atomic O adsorbed on amorphous SiO2 with 4.1 F per nm², coverage of 0.69 nm⁻² by r²SCAN+rVV10 (remark: distant slab atoms move, so it may depend on the cell's size; one small patch, and a learned potential made the glass; the surface is metastable, as it has a lower form; a bond of the surface opens) -> E_def,surf 3.56 eV, interaction energy of the deformed adsorbate and surface -5.16 eV, E_ads,nl (nonlocal dispersion part of the adsorption energy) -0.09 eV, adsorption-induced change in zero-point energy 0.10 eV, largest harmonic wavenumber of the adsorbed species 1022 cm⁻¹
iPrOH adsorbed on bare monoclinic HfO2(-111), coverage 0.76 per nm², intact by r²SCAN+rVV10 -> E_def,surf 0.48 eV, ΔE_def of the adsorbate 0.20 eV, interaction energy of the deformed adsorbate and surface -2.35 eV, E_ads,nl (nonlocal dispersion part of the adsorption energy) -0.35 eV